First-principles data

Crystal & Symmetry & Case & Theory & Remark & Result & measured \\
\hline
ordered Sr$_{0.25}$Ca$_{0.75}$Te$_{0.5}$S$_{0.5}$ & Cmmm & +1.5% biaxial strain in the (001) plane & AK13 & - & mean electronic relative permittivity 4.572; long-wavelength refractive index (mean over directions) 2.138 & - \\
AgSnBr$_{3}$ & P1 & - & DFT (PBEsol) & - & mean electronic relative permittivity 4.948; long-wavelength refractive index (mean over directions) 2.224 & - \\
Ga$_{4}$CO$_{4}$ & Cmc2$_{1}$ & - & r²SCAN+D4 & - & mean electronic relative permittivity 3.799; long-wavelength refractive index (mean over directions) 1.949 & - \\
Rb$_{2}$PdSe$_{2}$ & Immm & - & DFT (PBEsol) & doubtful & mean electronic relative permittivity 6.459; long-wavelength refractive index (mean over directions) 2.541 & - \\
ullmannite-type IrSbSe & - & - & N12 & - & mean electronic relative permittivity 18.25; long-wavelength refractive index (mean over directions) 4.272; birefringence (extraordinary less ordinary index) 0.000 & - \\
BaSnO$_{3}$ (barium tin oxide) & C2/m & - & r²SCAN+D3(BJ) & - & mean electronic relative permittivity 3.744; long-wavelength refractive index (mean over directions) 1.935 & BaSnO3 (Pm-3m): electronic permittivity = 3.39 (single crystal, 298 K, melt-grown, ellipsometry), refractive index = 2.07 \\
Ga$_{3}$BP$_{3}$Sb & Amm2 & on the lattice of Al3BP3Sb & DFT (PBEsol) & doubtful & mean electronic relative permittivity 12.19; long-wavelength refractive index (mean over directions) 3.491 & - \\
Al$_{5}$C$_{3}$N & P6$_{3}$mc & +0.5% uniaxial strain along [11-20] & r²SCAN+D3(BJ)-ATM & - & mean electronic relative permittivity 6.487; long-wavelength refractive index (mean over directions) 2.547 & - \\